First-principles data

Calculations on cyclo[CH2CH2CH2CHCHCH] adsorbed on Rh(111) with rev-vdW-DF2 yield a shortest bond from adsorbate C to surface Rh of 2.13 Å, a shortest bond from adsorbate H to surface Rh of 2.01 Å and a longest C-C bond length within the adsorbate of 1.52 Å.